Computed values

At the ωB97M-V//ωB97X-D3(BJ) level, the CF$_{3}$CH + F⁺ dissociation channel of isolated CF$_{3}$CHF⁺ (parent molecule: 1,2,2,2-tetrafluoroethyl radical) (remark: not checked against measurements) shows a dissociation energy at 0 K of 13.10 eV.
At the ωB97M-V//ωB97X-D3(BJ) level, gas-phase elimination of an atomic chlorine anion from SiClBrI$_{2}$⁻ to leave SiBrI$_{2}$ (remark: not checked against measurements) shows a dissociation energy at 0 K of 2.42 eV.